Compound & Space group & System & Theory & Substitution energy [eV] \\
\hline
vanadium disilicide & I4/mmm & substitutional Pb impurity at the Si site, on 1 of 18 sublattice sites & PET-OMat-S (machine-learned potential) & 3.59 \\